First-principles data

- AuRhO2 in P63/mmc, (10-10) surface, 8.0 Å film: hybrid DFT (HSE06) calculated smallest direct gap 1.089 eV
- PbAl$_2$ZrO$_6$(10$\bar{1}$0) surface in P$\bar{3}$m1, 9.0 Å film: DFT (r2SCAN) calculated smallest direct gap 2.678 eV
- HgAs$_2$(11$\bar{2}$0) surface in P$\bar{3}$m1, 7.4 Å film: optB88-vdW calculated smallest direct gap 0.795 eV
- Y$_2$CF$_2$, (11$\bar{2}$0) slab, about 7 Å thick (on the ordered crystal's own axes): hybrid DFT (HSE06) calculated smallest direct gap 1.881 eV
- Rb$_2$CuAuCl$_6$(100) surface in I4/mmm, 10.5 Å film: DFT (PBEsol) calculated smallest direct gap 0.472 eV
- In$_2$GaP$_2$Sb(100) surface in I$\bar{4}$m2, 6.3 Å film: HISS calculated smallest direct gap 1.072 eV
- AgZnPO$_4$ (silver zinc phosphate) in I$\bar{4}$, (100) surface plane, 7.7 Å film: GW (G0W0 from r²SCAN) calculated smallest direct gap 5.428 eV
- Li$_4$SeO$_5$(001) surface in C2/c, 11.6 Å film: hybrid DFT (HSE06) calculated smallest direct gap 5.052 eV
- SrAu$_2$SnS$_4$(100) surface in I222, 6.5 Å film: hybrid DFT (HSE06) calculated smallest direct gap 3.310 eV
- PbSnSe2 in P4/nmm, (100) surface, 8.5 Å film: mBEEF calculated smallest direct gap 1.056 eV
- PtTeCl$_2$ in P$\bar{1}$: hybrid DFT (HSE06) calculated smallest direct gap 1.916 eV
- In$_2$SiS$_3$ in P$\bar{1}$, freestanding sheet, 1 layer: DFT-LDA calculated smallest direct gap 2.278 eV